compound, system, theory, Hirshfeld charge of the cobalt atom [e], Hirshfeld charge on the trichlorosilyl ligand [e], minimum Hirshfeld fragment charge of one carbonyl ligand [e], Hirshfeld charge of the most positive CO ligand [e], Hirshfeld spin population on the Co atom, Hirshfeld spin population on the trichlorosilyl ligand
gaseous Co(SiCl3)(CO)2⁺, "doublet, cation of: dicarbonyl(trichlorosilyl)cobalt", ωB97X-D3(BJ), 0.17, 0.44, 0.17, 0.21, 1.18, -0.14